DFT results

Q: What does r²SCAN+rVV10 give for HCl adsorbed on bare Ag(111) (coverage 0.87 per nm², intact)?
A: The adsorbate charge state from Bader charge analysis (net charge, electron gain negative) is -0.04 e and the ΔΦ is 0.08 eV.

Q: What does rev-vdW-DF2 give for H2O on F/Ir(111) at an F precoverage of 13.6 atoms/nm² (supercell area of 1.03 nm²)?
A: The sum of net atomic Bader charges over the adsorbate is 0.26 e, the Δφ on adsorption is -0.47 eV and the largest harmonic frequency of the adsorbed species is 3202 cm⁻¹.

Q: What does rev-vdW-DF2 give for CCCCC/Ru(0001)?
A: The sum of net atomic Bader charges over the adsorbate is -1.38 e, the ΔΦ upon adsorption (1 adsorbate per 1.02 nm²) is -0.07 eV and the largest harmonic frequency of the adsorbed species is 1615 cm⁻¹.

Q: What does rev-vdW-DF2 give for Ru(cyclo[CH2CHCHCHCHCH]) adsorbed on Ru/Si-terminated CsCl-type RuSi(110)?
A: The sum of net atomic Bader charges over the adsorbate is -0.11 e, the ΔΦ upon adsorption (1 adsorbate per 0.97 nm²) is -0.96 eV and the largest harmonic frequency of the adsorbed species is 3097 cm⁻¹.

Task: estimate the rev-vdW-DF2 result for CH2C(O)CC(CH)O/Mo(110).
Answer: sum of net atomic Bader charges over the adsorbate -2.65 e, ΔΦ upon adsorption (1 adsorbate per 1.12 nm²) -0.27 eV and largest harmonic frequency of the adsorbed species 3074 cm⁻¹

Q: What does r²SCAN+rVV10 give for fluorinated α-Al2O3(0001) (5.1 nm⁻² terminal F, 5.1 nm⁻² bridging F) with adsorbed NH3 (intact molecule, surface coverage 0.73 nm^-2) (remark: a bond of the surface opens)?
A: The adsorbate charge state from Bader charge analysis (net charge, electron gain negative) is 0.05 e and the vacuum level shift ΔE_vac due to adsorption is -1.10 eV.

Q: What does rev-vdW-DF2 give for atomic Cu adsorbed on Al-terminated θ-CuAl2(001) precovered with 5.5 Cl per nm² (supercell area of 1.46 nm²) (remark: the surface itself rearranges; an adsorbed atom has sunk below the surface)?
A: The sum of net atomic Bader charges over the adsorbate is -1.61 e, the Δφ on adsorption is 0.04 eV and the largest harmonic frequency of the adsorbed species is 209 cm⁻¹.

Q: What does rev-vdW-DF2 give for CHCHCHCHCHCH adsorbed on Co(0001)?
A: The sum of net atomic Bader charges over the adsorbate is -1.03 e, the ΔΦ upon adsorption (1 adsorbate per 0.85 nm²) is -1.04 eV and the largest harmonic frequency of the adsorbed species is 3007 cm⁻¹.

Q: What does rev-vdW-DF2 give for Ni(CO)3* on the Ni-terminated δ-Ni2Si(100) surface (axes b < a < c)?
A: The sum of net atomic Bader charges over the adsorbate is -0.58 e, the ΔΦ upon adsorption (1 adsorbate per 1.05 nm²) is 0.61 eV and the largest harmonic frequency of the adsorbed species is 1936 cm⁻¹.

Q: What does r²SCAN+rVV10 give for GeH4 on chlorinated monoclinic HfO2(-111) with 2.3 singly coordinated (terminal) and 6.9 bridging Cl per nm² (intact molecule, surface coverage 0.76 nm^-2)?
A: The adsorbate charge state from Bader charge analysis (net charge, electron gain negative) is 0.01 e and the vacuum level shift ΔE_vac due to adsorption is -0.04 eV.

Q: What does rev-vdW-DF2 give for COOH/MoSi2(10-11) (hexagonal phase, Si termination) (remark: the surface itself rearranges)?
A: The sum of net atomic Bader charges over the adsorbate is -0.85 e, the ΔΦ upon adsorption (1 adsorbate per 1.07 nm²) is -0.06 eV and the largest harmonic frequency of the adsorbed species is 3512 cm⁻¹.

Q: What does r²SCAN+rVV10 give for TiCl4 on suspended monolayer hexagonal BN (intact molecule, surface coverage 0.74 nm^-2)?
A: The adsorbate charge state from Bader charge analysis (net charge, electron gain negative) is -0.01 e and the vacuum level shift ΔE_vac due to adsorption is 0.03 eV.

Q: What does r²SCAN+rVV10 give for adsorbed PH3 on bare Pd(111) (intact molecule, surface coverage 0.95 nm^-2)?
A: The adsorbate charge state from Bader charge analysis (net charge, electron gain negative) is 0.26 e and the ΔΦ is -0.45 eV.

Q: What does rev-vdW-DF2 give for CH3N/Rh(111)?
A: The sum of net atomic Bader charges over the adsorbate is -0.40 e, the ΔΦ upon adsorption (1 adsorbate per 1.01 nm²) is -0.55 eV and the largest harmonic frequency of the adsorbed species is 2993 cm⁻¹.

Task: estimate the rev-vdW-DF2 result for EtCp adsorbed on Ni/Si-terminated NiSi(111).
Answer: sum of net atomic Bader charges over the adsorbate -1.70 e, ΔΦ upon adsorption (1 adsorbate per 1.16 nm²) -0.77 eV and largest harmonic frequency of the adsorbed species 3104 cm⁻¹

Q: What does r²SCAN+rVV10 give for AlMe2Cl adsorbed on bare Cu(100) (coverage 0.99 per nm², intact)?
A: The adsorbate charge state from Bader charge analysis (net charge, electron gain negative) is -0.02 e and the ΔΦ is -0.09 eV.